Simulation summary

## HfZrTi (P63/mmc)
r2SCAN results
wavelength (dip in reflectance): 420 nm
reflectance (dip in reflectance): 55 %

## SrZnAsCl (R-3m)
r2SCAN+rVV10 results
energy above hull: 50 meV/atom
cohesive energy: 3.56 eV/atom
density: 4.37 g/cm³

## Cs3Nb2I9 (P63/mmc)
r2SCAN+rVV10 results
shear modulus: 7.9 GPa
Young's modulus: 20.1 GPa
Poisson ratio: 0.27
density: 5.03 g/cm³
hydrostatic bulk modulus: 14.6 GPa
universal anisotropy index: 0.24

## hexagonal ZnAuTi (P63/mmc, #194)
r2SCAN results
log moment slope with log volume: 4.61
hydrostatic bulk modulus: 127 GPa

## monoclinic OsLiCl6 (C2/m, #12)
r2SCAN+rVV10 results
electron mass within layers: 2.6 m_e
electron density of states mass: 5.1 m_e
effective density of conduction states at 300 K: 2.9e+20 per cm³
distance to the next conduction band of its spin: 0.21 eV
hole mass: 1.5 m_e
hole mass within layers: 1.0 m_e

## hexagonal MoZnN2 (P63mc, #186)
r2SCAN results
mean Bader basin volume (Zn): 10.3 Å³
mean Bader basin volume (Mo): 10.6 Å³
mean Bader basin volume (N): 10.6 Å³

## monoclinic PtSr6P2N (P21/c, #14)
r2SCAN+rVV10 shifted to the HSE06 gap results
refractive index at long wavelengths: 3.46
electronic permittivity: 12.0
refractive index at 589 nm: 3.81
birefringence at long wavelengths: 0.362
birefringence at 589 nm: 0.672
onset of direct absorption at 1 per μm: 0.46 eV

## tetragonal Sn4Ga3CaBa2 (P-4m2, #115)
r2SCAN results
mean Bader charge (Ba): 1.25 e
mean Bader charge (Ca): 1.32 e
mean Bader charge (Ga): -0.33 e
mean Bader charge (Sn): -0.71 e

## tetragonal Rh4MnHf5 (P4/mmm, #123)
r2SCAN results
volume: 16.9 Å³ per atom

## rhombohedral Ag8CeSe6 (R-3, #148)
r2SCAN results
computed least direct gap: 0.73 eV

## orthorhombic Fr2S2 (Immm, #71)
r2SCAN+rVV10 results
mean electron mass: 0.53 electron masses

## trigonal InMnBiO6 (P-31c, #163)
r2SCAN+U results
shear modulus: 75.5 GPa
Young's modulus: 197 GPa
Poisson ratio: 0.30
density: 7.38 g/cm³
hydrostatic bulk modulus: 158 GPa
universal anisotropy index: 0.24